DFT results

- TiAl intermetallic [P4/mmm, #123], Ar_{i} diffusion: r2SCAN+rVV10 on rescaled r2SCAN geometries (remark: not checked against measurements; run without spin, though r2SCAN would give the crystal moments; reaching this path from the most stable site may cost more) activation energy for migration in the (001) plane neglecting zero-point energy 1.20 eV, activation energy for migration in the (001) plane including r2SCAN zero-point energy 1.18 eV
- Ta2C (tantalum carbide) [P-3m1, #164], N_{i} diffusion: r2SCAN meta-GGA (remark: not checked against measurements) activation energy for migration in the (001) plane neglecting zero-point energy 2.52 eV, (001) in-plane migration barrier with zero-point correction 2.52 eV
- MoP (molybdenum phosphide) [P-6m2, #187], C_{i} diffusion: r2SCAN meta-GGA (remark: not checked against measurements) activation energy for migration in the (001) plane neglecting zero-point energy 1.07 eV, (001) in-plane migration barrier with zero-point correction 1.07 eV